Computed values

* CaZrPd₂ (#123): DFT (r2SCAN) electrons per atom (filled shells, Zr 4d) 3.0, band centre from the Fermi level (filled shells, Zr 4d) -2.70 eV, electrons per atom (filled shells, Pd 4d) 9.3, band centre from the Fermi level (filled shells, Pd 4d) -3.49 eV
* La2ZnMnO6 (C2/m): hybrid DFT (HSE06) theoretical band gap 3.46 eV
* ScCr₂B₂ (#139): DFT (r2SCAN) permittivity at 633 nm (ε1) 9.9, permittivity at 633 nm (ε2) 29
* CsPbHgBr₅ (#15): r2SCAN+rVV10 mean Bader charge (Cs) 0.86 e, mean Bader charge (Pb) 1.21 e, mean Bader charge (Hg) 0.72 e, mean Bader charge (Br) -0.56 e
* LiHfAl₆ (#123): DFT (r2SCAN) states at the Fermi level per eV per atom of its element (Hf 5d) 0.64, states at the Fermi level per eV per atom of its element (Al 3p) 0.24
* CrB-type calcium monosilicide: DFT (r2SCAN) mean Bader basin volume (Ca) 15.0 Å³, mean Bader basin volume (Si) 32.4 Å³
* Sr2MgAu4Si3 (P-4m2): DFT (r2SCAN) elastic constant (C11) 141 GPa, elastic constant (C12) 45.0 GPa, elastic constant (C13) 70.9 GPa, elastic constant (C33) 127 GPa, elastic constant (C44) 41.8 GPa, elastic constant (C66) 29.8 GPa
* Tl₂AuInBr₆ (#1): r2SCAN with spin–orbit coupling valence spin splitting 29 meV, conduction spin splitting 0.00 meV, conduction spin splitting coefficient α 0.09 eV Å
* BeAl2SiN4 (I-42m): DFT (r2SCAN) bulk over shear modulus 1.47, longitudinal sound speed 11.3 km/s, transverse sound speed 6.78 km/s, mean sound speed 7.50 km/s, Debye temperature 1058 K, minimum lattice thermal conductivity 3.1 W/(m K)
* TaOIBrCl (C2/m): hybrid DFT (HSE06) theoretical band gap 2.34 eV
* CrRh₄Ge₂ (#166): DFT (r2SCAN) electrons per atom (filled shells, Ge 4p) 2.7, band centre from the Fermi level (filled shells, Ge 4p) -4.49 eV
* Y4Ir4Ga (C2/m): DFT (r2SCAN) reflectance (450 nm) 50 %, reflectance (550 nm) 51 %, reflectance (633 nm) 54 %, reflectance (650 nm) 55 %
* Cs3Br2Cl (Immm): r2SCAN+rVV10 electron density of states mass 0.39 m_e, effective density of conduction states at 300 K 6.1e+18 per cm³, distance to the next conduction band 1.14 eV, hole mass 2.5 m_e, hole density of states mass 10 m_e, effective density of valence states at 300 K 7.9e+20 per cm³
* V₄C₂AsS (#187): DFT (r2SCAN) absorption of a small sphere in water (400 to 700 nm) 17 μm²/μm³, absorption of a small sphere in water (700 to 1350 nm) 5.2 μm²/μm³
* CdGa₄As₄S (#160): DFT (r2SCAN) electron density of states mass 0.063 m_e, effective density of conduction states at 300 K 3.9e+17 per cm³, distance to the next conduction band 0.33 eV, hole mass 0.54 m_e, hole density of states mass 1.2 m_e, effective density of valence states at 300 K 3.3e+19 per cm³
* Pt₂O₃F₂ (#2): DFT (r2SCAN) energy of formation -0.84 eV per atom